Formula	Symmetry	Case	Method	Electronic DOS in a window of about ±0.4 eV centered on the Fermi energy [states/eV per atom]
HfTiIr2Co2Zn2	P-4m2, tetragonal	neutral Vac_{Co} defect, 32-atom supercell	r2SCAN meta-GGA	0.383